First-principles data

Compound; Symmetry; System; Theory; Remark; Result; measured
double perovskite Ca2FeReO6; -; -; r2SCAN meta-GGA; -; theoretical band gap including spin-orbit coupling 0.00 eV; band gap = 0.05 eV (monoclinic double perovskite, approximate, below 150 K, photoelectron spectroscopy)
BaB4O7; Pnma; (101) surface, ending in B2O3 over BaO2, from the bulk band edges; HSE06 hybrid DFT; -; IP 7.2 eV; -
KMnF4·H2O; C2/c; (10-1) face, outermost layer H, subsurface HO; r²SCAN+U; -; sphere-integrated magnetic moment of the topmost manganese atoms 3.24 μB; -
κ-AlF3; -; (110) face, outermost layer 2 F (out of 3 F), subsurface F (out of 3 F) and Al2F2, from the bulk band edges; r2SCAN meta-GGA; -; IP 13.2 eV; -
rutile-type RhO2; -; (100) face, outermost layer O, subsurface Rh; r2SCAN meta-GGA; -; sphere-integrated magnetic moment of the topmost rhodium atoms 0.43 μB; -
YCoGa5; P4/mmm; (100) face, outermost layer a half layer of Ga, subsurface YCoGa2; r2SCAN meta-GGA; -; surface relaxation Δz of the outer Ga atoms (relative to the slab center, outward positive) -0.02 Å; -
InSb2S4Cl; C2/m; (20-1) face, outermost layer a half layer of S, subsurface Sb2Cl; r²SCAN+rVV10; -; "E_CBM − ESS (lowest unoccupied surface state) 0.50 eV; direction-averaged surface stress (tensile positive) 0.4 N/m"; -
Bi4InS7; Cm; (001) face, outermost layer Bi, subsurface S; r²SCAN+rVV10; -; electron work function 3.9 eV; -
Y3Co; Pnma; (001) face, outermost layer Co, subsurface Y; r2SCAN meta-GGA; -; electron work function 3.3 eV; -
m-HfO2; -; nearest-neighbor S_O–N_i pair; PBE0; "S_O–N_i(-3) may not be converged; S_O–N_i can rearrange into a lower defect; a level of S_O–N_i may be missing"; metastable transition level ε(−2/−3) measured from the VBM 3.97 eV; -
AgAu3Zn2; Cmmm; (100) face, outermost layer AgAu3Zn2, subsurface AgAu3Zn2; r2SCAN meta-GGA; -; electron work function 4.8 eV; -
4H-SnS2; -; point defect v_Sn; r²SCAN+rVV10 with HSE06 band edges; -; "transition level ε(0/−2) measured from the VBM 2.07 eV; transition level ε(0/−2) measured down from the CBM 0.08 eV"; -
4H-SiC; P63mc; nearest-neighbor Si_C–Ti_Si pair; HSE06 hybrid DFT; shallow levels aren't counted; "maximum stable charge 3 e; min. stable charge state -1 e"; -
Mg3V2O8; Cmce; (130) face, outermost layer O (out of MgO2), subsurface MgO (out of MgVO), a half layer of O, V (out of MgVO), O, MgO (out of MgO2) and O; r2SCAN meta-GGA; -; surface relaxation Δz of the outer O atoms (relative to the slab center, outward positive) -0.14 Å; -
NiZrSnSe3; Cmcm; -; r²SCAN+rVV10; -; "E_exf 25.4 meV/Å²; exfoliation energy per atom 80 meV atom⁻¹; monolayer density of states at the Fermi level 0.12 per eV per atom; VB–CB overlap (monolayer) 0.04 eV; single-layer work function Φ 4.36 eV"; -
Ga2O3; C2/m; C migration by the interstitial mechanism, β-phase, charge +4; HSE06 hybrid DFT; -; migration energy along [0 1 0] 1.45 eV; -
zircon-type ScVO4; I41/amd; (100) surface, ending in O over ScVO2; r2SCAN meta-GGA; -; surface energy γ 0.6 J m-2; -
BN; F-43m; C on B's site next to interstitial H; HSE06 hybrid DFT; -; "metastable transition level ε(−1/−2) measured from the VBM 4.71 eV; metastable transition level ε(−1/−2) measured down from the CBM 1.08 eV"; -
In2Si2O7; C2/m; Mg on In's site, in the growth that favours it most; r²SCAN with HSE06 band edges; further charges may be stable; "E_f(q = +2, EF = E_VBM) 2.47 eV; E_f(q = 0, EF = E_VBM) 1.55 eV; E_f(q = -1, EF = E_VBM) 3.20 eV"; -
double perovskite La2NiMnO6; P21/c; (111) face, outermost layer 2 O, subsurface 2 O and O, from the bulk band edges; HSE06 hybrid DFT; -; IP 6.6 eV; -
clinopyroxene CaMgGe2O6; -; point defect Ge_Mg; HSE06 hybrid DFT; further charges may be stable; "transition level ε(+2/0) measured from the VBM 3.75 eV; transition level ε(+2/0) measured down from the CBM 1.42 eV"; -
CuAu-ordered GaSb0.5As0.5; -; point defect O_As; r²SCAN+rVV10 with HSE06 band edges; further charges may be stable; "ZPL energy for electron capture by the +1 charge state 0.41 eV; E_rel (e⁻ capture at q = +1) 0.05 eV; vertical emission energy for radiative electron capture by the +1 state 0.36 eV; luminescence band width at 300 K for capture of an electron by the defect with charge +1 0.12 eV"; -
SrZn5; P6/mmm; (10-11) surface, ending in half a plane of Zn over SrZn2; r2SCAN meta-GGA; -; electron work function 3.2 eV; -
FeGa4Al; I4/mcm; (101) face, outermost layer a half layer of Ga2Al, subsurface Ga, Fe, Ga, Ga2Al and Ga; r2SCAN meta-GGA; -; surface relaxation Δz of the outer Al atoms (relative to the slab center, outward positive) -0.10 Å; -
LaPtGa2Al4; P4/mmm; (001) surface, ending in half a plane of La over Ga; r2SCAN meta-GGA; -; direction-averaged surface stress (tensile positive) 1.7 N/m; -
Ca2V2O7; C2/m; point defect N_O, 2c site (0, 0, 0.5); r²SCAN with HSE06 band edges; -; "number of singly occupied orbitals in the +3 charge state 0.00; number of singly occupied orbitals in the +2 charge state 1; number of singly occupied orbitals in the +1 charge state 0.00; number of singly occupied orbitals in the -1 charge state 0.00"; -
CrV2S4; C2/m; (100) face, outermost layer a half layer of Cr, subsurface S; r2SCAN meta-GGA; -; direction-averaged surface stress (tensile positive) -0.1 N/m; -
YAgZrS4; Imma; (001) face, outermost layer Ag, subsurface 2 S, from the bulk band edges; r2SCAN meta-GGA; -; IP 5.4 eV; -
ordered Ga0.5Al1.5O3; P-1; point defect v_Al, site multiplicity 2, Wyckoff letter i, coordinates 0.32, 0.08, 0.68; r²SCAN with HSE06 band edges; -; "transition level ε(−2/−3) measured from the VBM 2.92 eV; transition level ε(−2/−3) measured down from the CBM 2.84 eV"; -
ordered ZnSnAs0.5P1.5; C2; -; r2SCAN meta-GGA; -; "first-neighbor distance r(Zn–P) 2.37 Å; first-neighbor distance r(Zn–As) 2.47 Å; first-neighbor distance r(Sn–P) 2.52 Å"; -
La3MgBi5; P63/mcm; (10-10) face, outermost layer La, subsurface Bi; r²SCAN+rVV10; -; surface energy γ 0.6 J m-2; -
InGa3O6; P-1; (010) surface, ending in O over InGaO3; r2SCAN meta-GGA; -; surface relaxation Δz of the outer O atoms (relative to the slab center, outward positive) -0.08 Å; -